First-principles data

formula; symmetry; system; method; remark; V/N [A^3/atom]
ordered HfSe1.5Te0.5; P3m1, no. 156; -1.5% uniaxial strain along [1-100]; HSE06+D3(BJ); -; 24.5
RuAuZnSn; F-43m, no. 216; -; HSE; -; 16.3
Al3In2NAs4; Imm2, no. 44; -; GGA-PBEsol; -; 21.7
Cu3Ag; P-6m2, no. 187; -; TM; doubtful: the cell isn't fully relaxed; 12.9
AgMnInS3; P1, no. 1; -; Hartree-Fock; -; 27.2
ordered La3SbSe1.5S0.5; C2, no. 5; -; GGA-PBEsol; -; 28.9
Ba2HfZrAu4Ga4; Imm2; -; HSE; -; 23.1
KGaSiS4; I-4; -; DFT-LDA; -; 23.2
ordered RhNiAs0.5P0.5; P4mm, no. 99; -; PET-OMat-S (machine-learned potential); -; 12.7
WMo2Ni; I4/mmm, no. 139; -; AM05; -; 14.2
SnMgSe2; P63mc; -; BEEF-vdW; -; 30.0
InAl2P3; Cc; -; optB88-vdW; -; 22.6
AgCdSn; I4mm, no. 107; -; DFT-LDA; -; 20.4
BaSrAsBr; R3m, no. 160; -; vdW-DF; -; 38.2
NbIrSi2; Pmc21, no. 26; -; PET-OMat-S (machine-learned potential); -; 14.8
W5TiN6; P-6m2, no. 187; -; GGA-PBEsol; -; 9.9
Ti2TaC3; P-3m1, no. 164; -; rev-vdW-DF2; -; 10.4
CdTlAsSe; R3m, no. 160; -; PET-OMat-S (machine-learned potential); -; 31.2
Sr2Ag2SeTeF2; P4mm, no. 99; -; PBE0; -; 21.6
Nb3Ru4Cu; I4/mmm, no. 139; -; MACE-MPA-0 (machine-learned potential); -; 15.4
Tl2SnZn2Te4; C2/m, no. 12; -; PBEsol+U; -; 30.1
BaPb4SnS6; C2/m, no. 12; -; GGA-PBEsol; -; 26.4
Bi4PdRh; P2/m, no. 10; -; r²SCAN+D3(BJ)-ATM; -; 24.3
MgAg2Al2; C2/m, no. 12; at 3 GPa; DFT-LDA; -; 16.2